La5P4S (110) in I4/mmm, slab thickness = 11.9 Å
functional: r2SCAN meta-GGA
work function Φ: 2.9 eV

CaRuP in P4/nmm, (101) surface, 10.4 Å film
functional: HSE12
remark: doubtful: the cells may differ in a second way, such as a distortion that only some of them made, so their differences needn't come from the stated change
work function Φ: 3.4 eV

Pd3Ni (100) in I4/mmm, slab thickness = 7.6 Å
functional: HSE03
work function Φ: 4.8 eV

BaFe2H6, slab model of the (10-11) surface, film thickness ~9 Å, plane indexed on the ordered lattice
functional: vdW-DF-cx
work function Φ: 3.4 eV

Mn2ZnC (11-20) in R3m, slab thickness = 7.0 Å
functional: HSE06 hybrid DFT
remark: doubtful
work function Φ: 4.0 eV

Ru2CoAl3 in P4/nmm, (100) surface, 4.1 Å film
functional: DFT (PBEsol)
work function Φ: 4.7 eV

Pt3Ag2 (10-11) in P-3m1, slab thickness = 9.4 Å
functional: HSE06 hybrid DFT
work function Φ: 4.8 eV

Pt3Ag7, slab model of the (110) surface, slab thickness ca. 9 Å, Miller indices {111} referred to the underlying cubic lattice
functional: HSE06 hybrid DFT
work function Φ: 4.8 eV

Ru3RhAl4 in P4/mmm, (110) surface, 4.2 Å film
functional: HSE06 hybrid DFT
work function Φ: 4.7 eV

PdAl4Si (110) in I41/amd, slab thickness = 4.2 Å
functional: DFT-LDA
work function Φ: 4.4 eV

Sc5Al3 (110) in P4/mmm, slab thickness = 11.0 Å
functional: DFT-LDA
work function Φ: 3.0 eV

HfTi2C (100) in Cmmm, slab thickness = 9.2 Å
functional: r2SCAN+SOC
work function Φ: 4.1 eV

Sc5GeS5 (010) in C2/m, slab thickness = 7.8 Å
functional: DFT-LDA
work function Φ: 4.1 eV

Ti3Mo2Pt (110) in P4/mmm, slab thickness = 4.4 Å
functional: HSE06 hybrid DFT
work function Φ: 4.4 eV

Li2CuSn2, slab model of the (001) surface, approx. thickness 10 Å, In instead of the outermost Li
functional: HSE06 hybrid DFT
work function Φ: 4.3 eV

NbWMo2 (100) in Immm, slab thickness = 7.9 Å
functional: r2SCAN meta-GGA
work function Φ: 4.0 eV